Computed values

1. Ti2TaCu6Pt3 [Pmm2]: AM05 mean density of states in a window of roughly ±0.4 eV centred on EF 1.053 states/eV per atom